Computed values

[r²SCAN] Sr2MnAlO5 (Pmc21): ΔHf = -2.94 eV atom⁻¹
[r²SCAN] AcTh2Pt3Sn3 (P63/mcm): volume per atom = 25.4 Å3/atom
[r2SCAN+U] cobalt tetrafluoride (P3) (remark: the magnetic order is undecided): largest local moment = 3.16 Bohr magnetons, volume magnetization μ0M = 0.14 T, energy of the lowest non-ferromagnetic order relative to the ferromagnetic state = -1 meV per magnetic atom
[r²SCAN] LiGdW2O8 (I-4): ΔHf = -2.71 eV atom⁻¹
[GGA-PBE] Ta5OsB4 (P4/m): density = 15.32 g/cm^3, energy relative to competing phases = 70 meV per atom, cohesive energy = 8.05 eV atom⁻¹, DOS at EF = 0.50 per eV per atom
[r²SCAN] CaEu3PdN2 (R3m): volume per atom = 22.1 Å3/atom
[HSE] LiLu3O5 (P-3): volume per atom = 12.9 Å3/atom
[GGA-PBE] cesium chromium tribromide (C2/c): largest local moment = 3.44 Bohr magnetons, volume magnetization μ0M = 0.00 T, energy of the lowest non-ferromagnetic order relative to the ferromagnetic state = -39 meV per magnetic atom
[r²SCAN] KTlI2 (Cm): net magnetic moment μ = 0.00 μB/atom
[r²SCAN] Mn4TlAs3 (P4/mmm): calculated min. direct gap = 0.64 eV
[HSE] Cs2BaEuCl6 (Fm-3m): calculated band gap = 2.73 eV
[r2SCAN+U] RuVO5 (Imma): net magnetic moment μ = 0.00 μB/atom
[the learned potential PET-OMATPES, at its own relaxed structure and not DFT's] UIr2Be2 (I4/mmm): relaxed volume (MLIP only) = 15.13 Å3/atom, ΔEf (MLIP-only relaxation) = -0.509 eV atom⁻¹, MLIP E_hull (MLIP-relaxed structure) = 161 meV per atom
[r2SCAN+rVV10] Eu2TeBr2 (P-3m1): net magnetic moment μ = 2.80 μB/atom
[GGA-PBE] HfGe2 (Cmcm): ΔHf = -0.47 eV atom⁻¹
[r2SCAN+rVV10] MgAl2Ge2N4 (P-3m1): B0 = 73 GPa
[r2SCAN+U] NiMnTiO4 (Imma): net magnetic moment μ = 0.43 μB/atom
[r²SCAN] ZrCd (P4/nmm): ΔHf = -0.14 eV atom⁻¹
[GGA-PBE] Hf5Si3 (P63/mcm): net magnetic moment μ = 0.00 μB/atom
[r2SCAN+U] CoCrO4 (Cmmm): largest local moment = 1.70 Bohr magnetons, volume magnetization μ0M = 0.22 T, magnitude of the spin polarization at the Fermi level = 100 %, energy of the lowest non-ferromagnetic order relative to the ferromagnetic state = 95 meV per magnetic atom
[HSE] LiSiON (Iba2): calculated band gap = 6.33 eV
[r²SCAN] SbO2F (Pnma): net magnetic moment μ = 0.00 μB/atom
[r2SCAN+rVV10] half-Heusler LaPdBi: net magnetic moment μ = 0.00 μB/atom
[GGA-PBE] Si (C2/c), no spin: ΔHf = 0.26 eV atom⁻¹